F4OZn3 in Cc, #9 was studied in r²SCAN, where its n(Zn 3d) per atom summed over filled states equals 9.9, its band center ε_3d − E_VBM of occupied Zn states equals -4.34 eV, its n(O 2p) per atom summed over filled states equals 5.4, its band center ε_2p − E_VBM of occupied O states equals -1.57 eV, its n(F 2p) per atom summed over filled states equals 5.8 and its band center ε_2p − E_VBM of occupied F states equals -4.44 eV.